| Formula | System | Theory | Remark | Transition level above valence band of Si0.75Ge0.25 (0/-1) [eV] |
|---|---|---|---|---|
| interstitial H near the interface of HfO2/SiO2 on Si0.75Ge0.25(001) strained to Si | 1.4 Å into the amorphous SiO2 from interface 1, the upper (001) face of Si0.75Ge0.25 against SiO2, bonded to 2 Si at charge +1, bonded to 1 Si at charge -1 | r2SCAN | one site in one model; its rebonding leaves an atom further out short of a bond; the same calculation in HSE06 missed its lab check | 0.48 |
| Si vacancy with added 2 H near the interface of pseudomorphic Si0.75Ge0.25 on Si(001) | at a depth of 3.4 Å in the Si0.75Ge0.25 from interface 1 | TASK | one site in one model; the same calculation in HSE06 missed its lab check | 0.64 |